Simulation summary

Calculations on dhcp copper with DFT-PBEsol yield a lowest optical-branch frequency at the BZ center (negative for an imaginary mode) of 83.93 cm-1.
With GFN1-xTB (tight binding), we obtain for tetragonal Ga4SbAs2P (P-42m) a lowest optical-branch frequency at the BZ center (negative for an imaginary mode) of 53.34 cm-1.
Calculations on tetragonal palladium(II) fluoride (P42/mnm) (at the lattice parameters of NiF2) with PET-OMat-S (machine-learned potential) yield a lowest optical-branch frequency at the BZ center (negative for an imaginary mode) of -127.7 cm-1.
Calculations on trigonal HgZnS2 (P3m1) with MACE-MPA-0 (machine-learned potential) yield a lowest optical-branch frequency at the BZ center (negative for an imaginary mode) of 46.22 cm-1.
Calculations on AgIn (P4/mmm) with DFT-PBE yield a lowest optical-branch frequency at the BZ center (negative for an imaginary mode) of 78.05 cm-1.
Calculations on wurtzite zinc sulfide (P63mc) (+2% (0001) biaxial strain) with PET-MAD-S 1.6 (machine-learned potential) yield a lowest optical-branch frequency at the BZ center (negative for an imaginary mode) of 70.13 cm-1.
With DFT-PBE, we obtain for a two-dimensional crystal of nickel chloride (at the lattice parameters of ZnCl2) a lowest optical-branch frequency at the BZ center (negative for an imaginary mode) of 155.3 cm-1.
Calculations on ZrTiSi2 (Pmmm) with MACE-MPA-0 (machine-learned potential) yield a lowest optical-branch frequency at the BZ center (negative for an imaginary mode) of -140.0 cm-1.
With DFT-PBEsol, we obtain for tetragonal platinum(II) sulfide (P42/mmc) a lowest optical-branch frequency at the BZ center (negative for an imaginary mode) of 107.2 cm-1.
Calculations on rhombohedral AlBNAs (R3m) (-2.25% (10-10) biaxial strain) with PET-OMat-S (machine-learned potential) yield a lowest optical-branch frequency at the BZ center (negative for an imaginary mode) of 140.6 cm-1.
With rigid-ion Morse (force field), we obtain for orthorhombic titanium orthosilicate (C2221) a lowest optical-branch frequency at the BZ center (negative for an imaginary mode) of 19.14 cm-1.
Calculations on zinc-blende GaSb (F-43m) (+3% uniaxial strain along [111], other dimensions held) with MACE-MPA-0 (machine-learned potential) yield a lowest optical-branch frequency at the BZ center (negative for an imaginary mode) of 188.8 cm-1.